- BiCuSe3Sn (space group #11), neutral Cu on the Sn site, 24-atom cell, from the pure elements: DFT-LDA (remark: doubtful: it includes the strain energy of another functional's geometry) formation enthalpy 1.48 eV
- Ge2Hf (space group #63), neutral missing Hf atom, 30-atom cell, Hf-rich: PET-OMAD-S (machine-learned potential) formation enthalpy 2.47 eV
- Co8Rh (space group #139), neutral missing Co atom (next to 11 Co and 1 Rh), 27-atom cell, Rh-rich: r2SCAN meta-GGA formation enthalpy 1.78 eV
- B5H3O11Sr2 (space group #5), neutral interstitial B, 42-atom cell, from the pure elements: r2SCAN+D3(BJ) (remark: doubtful: it includes the strain energy of another functional's geometry) formation enthalpy 2.06 eV